1. amorphous C53Si32N15 at 2.921 g/cm³: r2SCAN with HSE06's shift (remark: a learned potential made the glass; this method failed a lab check: refractive index) RI at 633 nm 2.796
2. non-crystalline Si0.3N0.17O0.1H0.43 (2.040 g/cc): r2SCAN with HSE06's shift (remark: a learned potential made the glass; this method failed a lab check: refractive index) RI at 633 nm 1.837
3. amorphous Zn42Ga29Ge29 oxide: r2SCAN with HSE06's shift (remark: a learned potential made the glass) RI at 633 nm 1.880
4. non-crystalline In0.6Ga0.26Al0.14O1.5: r2SCAN with HSE06's shift (remark: a learned potential made the glass) RI at 633 nm 2.005
5. non-crystalline Zn0.72In0.28Ox: r2SCAN with HSE06's shift (remark: a learned potential made the glass) RI at 633 nm 2.167
6. non-crystalline silicon-carbon-hydrogen (36 at.% Si, 37 at.% C and 27 at.% H, 2.465 g/cc): r2SCAN with HSE06's shift (remark: a learned potential made the glass; this method failed a lab check: refractive index) RI at 633 nm 2.456
7. non-crystalline Zn0.67W0.2Ge0.08Mg0.05O1.48: r2SCAN with HSE06's shift (remark: a learned potential made the glass) RI at 633 nm 1.933
8. non-crystalline silicon lanthanum boron oxynitride (La/(Si+La+B) = 0.35, B/(Si+La+B) = 0.15, N/(N+O) = 0.08): r2SCAN with HSE06's shift (remark: a learned potential made the glass) RI at 633 nm 1.768
9. non-crystalline silicon-hydrogen (52 at.% Si and 48 at.% H, 2.115 g/cc): r2SCAN with HSE06's shift (remark: a learned potential made the glass; this method failed a lab check: refractive index) RI at 633 nm 3.212